First-principles data

SiH3F on Si-terminated Mo3Si(110)
functional: optB88-vdW//rev-vdW-DF2
remark: the same calculation in rev-vdW-DF2 missed its lab check on binding energies
harmonic free energy of adsorption at 10 Pa (200 °C): -0.17 eV
harmonic free energy of adsorption at 10 Pa (300 °C): 0.09 eV
harmonic free energy of adsorption at 10 Pa (400 °C): 0.35 eV